DD-r2SCANH with spin-orbit coupling predicts that wolframite-type InO4Ta has a DD-r²SCANH direct–fundamental gap difference Eg,dir − Eg of 0.18 eV.